DFT results

α-Ga2O3 [R-3c], interstitial Pt by r²SCAN (remark: the spin is unsure; a lower state may be missing; the guest may have taken a host atom's site) => number of unpaired electrons per defect of charge +4 0.0